crystal	space group	case	theory	remark	result
Ti3SiC2	P63/mmc	K migration by the vacancy mechanism, on Si's site, paired with a vacancy of Si	PBEsol on r2SCAN geometries	not checked against measurements	solute-vacancy binding energy (positive if they attract) -0.05 eV
surface reaction Si2H6* + Cl* ⟶ SiH3SiH2* + HCl* over Si-terminated CoSi2(111) with 9.0 nm⁻² of preadsorbed Cl	-	1.12 nm² cell	r2SCAN+rVV10//rev-vdW-DF2	the same calculation in rev-vdW-DF2 missed its lab check on clean surfaces' barriers; the barrier may be too high, as the path starts above the reactants' lowest state; the surface itself rearranges; the layer rearranges into a higher form than its reference, and a lower one may exist; may include a further rebuilding of the surface; it binds differently on the clean surface	energy of the transition state less that on the clean surface, both relative to the gas 2.76 eV
IrSi	Pnma	vacancy-assisted Mo migration, on Ir's site, paired with a vacancy of Ir, axes b < a < c	optB86b-vdW on r2SCAN geometries	not checked against measurements	solute-vacancy binding energy (positive if they attract) 0.11 eV
TiCl* dissociation to Ti* + Cl* on Al-terminated Al3Ti(110) at a preadsorbed Al(CH3) density of 5.7 nm⁻²	-	1.4 nm² cell	harmonic transition-state theory on rev-vdW-DF2	this method missed its lab check on clean surfaces' barriers; the layer rearranges into a lower form than its reference; an adsorbed state may be short-lived; the layer has a lower arrangement that the search missed; the search may have missed a lower arrangement of the layer; no saddle, and the path may rise further	log10 of the backward rate constant in s⁻¹ (300 °C, per site at unit coverages) 6.9
anatase TiO2/SiO2 (100) superlattice	-	2 and 2 cation planes in turn, stress-free, space group P2/m	r2SCAN+rVV10	not checked against measurements	effective coordination number of Si 5.2; largest displacement of Si from its ideal site 0.64 Å; largest displacement of O from its ideal site 0.59 Å
amorphous In2O3	-	O atom (of a hydroxyl; neighbours In at 2.12 Å (which has 5 O), In at 2.19 Å (6 O); H at 0.988 Å; 0.99 Å from the defect) at interstitial H (charge +1; as a hydroxyl; nearest metals In at 2.5 Å, In at 2.6 Å, In at 2.7 Å, In at 2.8 Å and In at 3.0 Å)	r2SCAN with a full core hole	such values missed their lab check; a learned potential made the glass	shift of the onset of the O K-edge absorption (relative to the same atom without the defect) 2.45 eV; shift of the centroid of the O K-edge absorption (relative to the same atom without the defect) 1.03 eV
1L AlTe (GaSe type) on polar 1L In2S3 (α-In2Se3 type)	-	1×1 on 1×1 cells, the polar layer strained to fit, the polar layer's dipole towards GaSe-type AlTe, which lies on its fourfold side	optB86b-vdW	not checked against measurements	valence band offset (GaSe-type AlTe's edge minus the polar layer's) 0.166 eV; valence band edge of GaSe-type AlTe relative to the vacuum below the polar layer -6.985 eV
C	Fd-3m	substitutional Ag dopant (AgC), charge 0, spin 3/2, about Td symmetry, nucleus: Ag with 12 C at 1.90 to 2.58 Å, part of the defect and with the most spin	r2SCAN on HSE06 geometries	-	net spin on the atom (in its Voronoi cell) 0.511 electrons
non-crystalline InGaZnO4	-	one Ar atom, at one cell's bottleneck, centred 0.75 Å from the nearest atom of the undisturbed glass, closest contact Ar to In 2.70 Å	rev-vdW-DF2 on r2SCAN+rVV10 geometries	not checked against measurements; a learned potential made the glass; bonds of the glass change; the gas only turns or shifts at the saddle; a lower path may be missing	barrier to permeation (highest point of the easiest path through the glass, relative to the free gas) 4.48 eV; barrier to diffusion (highest point of the easiest path through the glass, relative to the lowest site) 2.58 eV
TaAl3	I4/mmm	D022 structure, in shear on (001) along [010], other stresses relaxed	r2SCAN	-	strain normal to the plane (at 1.4% shear strain) 0.0 %; strain normal to the plane (at 3.5% shear strain) 0.1 %; strain normal to the plane (at 7% shear strain) 0.4 %; strain normal to the plane (at 10.5% shear strain) 1.0 %; strain normal to the plane (at 14% shear strain) 1.7 %; strain normal to the plane (at 17.5% shear strain) 2.5 %
bilayer of MoSiGeN4 (N-Ge-N-Mo-N-Si-N from the bottom) on MoSi2N4 midway between AbBcBbA BaAcAaB and AbBcBbA CbBaBbC stacking	-	sites lettered from the bottom, anions in capitals, strained to a common lattice	HSE06-D3(BJ) on r2SCAN+rVV10 geometries	not checked against measurements	electrostatic potential step (vacuum above minus below) 600.1 mV
gas-phase dissociative electron attachment e⁻ + Si(iBu)F3 → SiF3⁻ + iBu	-	-	CCSD(T)//ωB97X-D3(BJ)	not checked against measurements	thermochemical threshold energy at 0 K 1.86 eV
ordered Hf0.5Zr0.5O2	Pc	F–C complex (FO–CO), polar orthorhombic phase, Hf and Zr in alternate (001) planes, charge -2, spin 1/2, on the O site with 1 Hf and 2 Zr at a mean 2.11 Å and the O site with 2 Hf and 2 Zr at a mean 2.19 Å, about C1 symmetry, nucleus: Zr with 6 O at 2.11 to 2.43 Å and 1 F at 2.14 Å, with the most spin	r2SCAN on HSE06 geometries	not checked against measurements	quadrupole coupling eQVzz/h of ⁹¹Zr 20.7 MHz
A-type La2O3	-	vanadium dopant on a La site, charge +1, spin 1/2, about Cs symmetry, nucleus: La with 7 O at 2.37 to 2.72 Å, 3.97 Å from the atom with the most spin, mean of 2 alike	DD-PBE0 on HSE06 geometries	-	net spin on the atom (in its Voronoi cell) 0.001 electrons
TeZn	-	H at an interstitial site (H_i), charge -1, C2v symmetry, local vibrational mode: the 3rd highest of 4, a bend or wag of H across its bonds to Zn and Zn	RPBE at r2SCAN's lattice	-	harmonic wavenumber (64-site cell, one k-point) 647 cm-1
Mg adatom on Mo(100)	-	-	PBEsol	the same calculation in r2SCAN+rVV10 missed its lab check on barriers	hopping diffusion barrier in the easiest direction 0.539 eV